Calculated properties

formula & case & theory & remark & result \\
\hline
P-6m2 MoP(10-10) on Ibam Ba2ZnSb2(010) & - & r2SCAN+rVV10 with HSE06 band edges & this method failed a lab check: a barrier's change between two metals on one substrate & n-type Schottky barrier 0.36 eV; p-type Schottky barrier 0.25 eV \\
Al0.6875Ga0.3125As/Ge on Ge(110) & - & HSE06 with spin–orbit coupling & this method failed a lab check: barrier for electrons & conduction band discontinuity ΔE$_{c}$ (positive if higher in Ge) -0.189 eV \\
cubic BN(110)/InAs(110) stack & - & r2SCAN+rVV10 & - & work per unit area to separate the interface into two free surfaces 0.39 J m-2; closest atomic contact across the interface 2.29 angstrom; potential step due to the interface dipole 0.86 eV \\
cubic ZnS(110)/CuGaSe$_{2}$(110) heterojunction & - & r2SCAN+rVV10 with dielectric-dependent hybrid r2SCAN band edges & - & valence band discontinuity ΔE$_{v}$ (positive if higher in ZnS) -1.62 eV \\
amorphous Ba0.6Zr0.4O1.4 on GaN & - & r2SCAN with hybrid band edges & a learned potential made the glass & hole barrier height 0.266 eV \\
Pm-3m YAg(100) on P4/nmm SrHCl(001) & - & r2SCAN+rVV10 & - & closest atomic contact across the interface 2.83 angstrom; potential step due to the interface dipole 0.69 eV \\
GaAs/Ge(001) heterojunction with C replacing an interfacial Ge atom & 1.55·10¹⁴ at./cm² & HSE06 hybrid DFT & - & energy of the substitutional solute deep inside the Ge region, relative to the primary interface site 0.34 eV; ΔE (substituting for Ge in Ge atomic layer 2, relative to the main interface site) 0.00 eV \\
monolayer ZrSeS stacked on monolayer WSTe & - & r2SCAN+rVV10 & unreliable, as it has next to no gap & adhesion energy 16.58 meV/Å²; interlayer separation 3.577 angstrom; interface dipole barrier 0.595 eV \\
Pd(111)/Mg-terminated KMgF$_{3}$(001) (cubic perovskite structure) & - & r2SCAN+rVV10 with HSE06 band edges & - & n-type Schottky barrier 5.24 eV \\
Si(001)/WSi$_{2}$(110) heterointerface with Se atoms occupying Si sites & 1.12·10¹⁴ at./cm² & r2SCAN meta-GGA & an idealized interface; this method failed its lab check & electron barrier height 0.51 eV; p-type Schottky barrier height 0.27 eV \\
crystalline HfAlN2 on amorphous Al2O3 with 2 O/nm² between them & - & r2SCAN meta-GGA & a learned potential made the glass & vacuum WF of the gate electrode with the dielectric removed 4.093 eV; unrelaxed work of separation 3.215 J m-2 \\
ZnSnSb$_{2}$(100)/CuAlTe$_{2}$(110) heterojunction & - & r2SCAN+rVV10 with HSE06 band edges & - & valence band discontinuity ΔE$_{v}$ (positive if higher in ZnSnSb$_{2}$) 0.53 eV; conduction band discontinuity ΔE$_{c}$ (positive if higher in ZnSnSb$_{2}$) -1.22 eV \\
ZrSi$_{2}$ contact on BeTe(001) & - & r2SCAN meta-GGA & - & interface energy per unit area 0.25 J m-2 \\
I4mm Pb2ZrTiO6(100) [perovskite (110)] on Pnma Na2S5(110) & - & r2SCAN+rVV10 with HSE06 band edges & - & valence band discontinuity ΔE$_{v}$ (positive if higher in Pb$_{2}$ZrTiO$_{6}$) -1.03 eV \\
Ti$_{2}$Ga contact on AlGaAs$_{2}$(110) & - & r2SCAN meta-GGA & - & interface energy per unit area 0.59 J m-2 \\
I41/a CaZnF4(001) on Pnma GeSe(001) & - & r2SCAN+rVV10 & - & work per unit area to separate the interface into two free surfaces 0.28 J m-2; closest atomic contact across the interface 2.76 angstrom; potential step due to the interface dipole 0.12 eV \\
TiAl(101)/BeAl$_{2}$O$_{4}$(101) (olivine structure) & - & r2SCAN+rVV10 with HSE06 band edges & - & n-type Schottky barrier 3.64 eV \\
Hg$_{0.0625}$Zn$_{0.9375}$S$_{0.1875}$Se$_{0.8125}$/Zn$_{0.125}$Mg$_{0.875}$S$_{0.875}$Se$_{0.125}$ on GaAs(001) & - & HSE06 with spin–orbit coupling & - & conduction band discontinuity ΔE$_{c}$ (positive if higher in Zn$_{0.125}$Mg$_{0.875}$S$_{0.875}$Se$_{0.125}$) 0.607 eV; valence band discontinuity ΔE$_{v}$ (positive if higher in Hg$_{0.0625}$Zn$_{0.9375}$S$_{0.1875}$Se$_{0.8125}$) 1.226 eV; calculated band gap of Hg$_{0.0625}$Zn$_{0.9375}$S$_{0.1875}$Se$_{0.8125}$ 2.187 eV; calculated band gap of Zn$_{0.125}$Mg$_{0.875}$S$_{0.875}$Se$_{0.125}$ 4.020 eV \\
hexagonal La(0001)/Si$_{2}$N$_{2}$O(010) stack & - & r2SCAN+rVV10 & - & closest atomic contact across the interface 2.44 angstrom; potential step due to the interface dipole -0.89 eV \\
PtO$_{2}$(110)/hexagonal MoS$_{2}$(0001) stack & - & r2SCAN+rVV10 & - & work per unit area to separate the interface into two free surfaces 0.50 J m-2; closest atomic contact across the interface 2.59 angstrom; potential step due to the interface dipole 1.62 eV \\
Pt$_{3}$Ga contact on GaN(0001) & - & r2SCAN meta-GGA & - & interface energy per unit area 0.79 J m-2 \\
Ti$_{2}$AlN(0001)/KTbS$_{2}$(0001) stack & - & r2SCAN+rVV10 & - & closest atomic contact across the interface 3.74 angstrom; potential step due to the interface dipole 2.79 eV \\
Ag(001) on In2O3(110) (bixbyite structure) & - & r2SCAN+rVV10 & - & interface spacing 2.21 angstrom \\
ScPd$_{2}$Ga contact on Si(111) & - & r2SCAN with HSE06 band edges & this method failed its lab check & n-type Schottky barrier 0.32 eV; p-type Schottky barrier 0.80 eV \\